Calculated properties

At the HSE03 level, infinite-layer LaNiO2 shows a cell volume per atom of 13 Å3/atom. According to SCAN, SrMo2Si2C (No. 123) (shear strain of +2.4% between the [100] and [001] directions) has a DOS near EF (about ±0.2 eV) of 0.403 states/eV per atom. At the PET-OMat-S (machine-learned potential) level, TaAl2W3 (No. 123) (remark: without LO-TO splitting) shows a highest Γ-point phonon frequency of 342 cm-1. According to TPSSh, Al2AsSb (R3m) (+3% uniaxial strain along [0001], other dimensions held) has a calculated energy gap of 1.0 eV. According to HSE06, Hf2ZrC2 (R-3m) has a DOS near EF (about ±0.2 eV) of 0.408 states/eV per atom. According to EAM (force field), AlAu2Cu9 (No. 164) (remark: without LO-TO splitting) has a highest Γ-point phonon frequency of 285 cm-1. According to LDA, B3 ZnO has a Poisson's ratio (Voigt–Reuss–Hill average) of 0.380, a speed of sound (longitudinal, polycrystalline) of 6.090 km/s, an isotropic aggregate VS of 2.676 km/s and a Debye temperature from elastic wave velocities of 399.4 K. Experimentally, ZnO (P63mc) has a longitudinal speed of sound of 6350 m/s and a transverse speed of sound of 2835 m/s (ceramic, microwave sintered, extrapolated to zero porosity, ultrasonic velocity). Experimentally, ZnO (wurtzite, P63mc) has a Poisson's ratio of 0.356 (Voigt average from measured single-crystal stiffnesses) and a Debye temperature of 416 K (calorimetric, low-temperature limit). According to BEEF-vdW, ScRh2Pt (No. 123) has a formation energy per atom of -0.8 eV/atom. According to r²SCAN, Sc3Zn2Ga (No. 164) (-0.8% biaxial strain parallel to (0001)) has a frequency of the lowest Γ-point optical mode (negative values denote imaginary frequencies) of 102.2 cm-1. At the r²SCAN level, Ti6Nb3Ni2Pd (No. 65) shows a formation energy per atom of -0.2 eV/atom. At the SevenNet-l3i5 (machine-learned potential) level, Cs2Sn2Br5I (Amm2) shows a highest Γ-point phonon frequency of the simulation cell of 155.0 cm-1. According to BLYP, YAu5 (F-43m) has a formation energy per atom of -0.5 eV/atom.